Calculated properties

Crystal  Symmetry  Case  Functional  Lowest optical phonon at the zone centre (negative if imaginary) [cm⁻¹]
dhcp aluminium  -  +3% biaxial strain parallel to (0001), zero out-of-plane strain  PET-OMat-S (machine-learned potential)  89.60
CrTaV2C4  C2/m  -  PET-OMat-S (machine-learned potential)  -70.34